The reaction Si-H* + MoO2Br2 → Si-(MoO2Br2·H)* on H-terminated Si(100)-(2×1), one H per surface dimer atom (lateral cell area: 1.18 nm²) was studied in r2SCAN+rVV10, where its d_TS(H–Mo) of the bond formed in the reaction equals 1.86 Å, its d_TS(O–Si) of the bond formed in the reaction equals 1.99 Å, its d_TS(Si–H) of the bond cleaved in the reaction equals 1.65 Å and its lower limit of the transition-state imaginary frequency equals 86 cm⁻¹.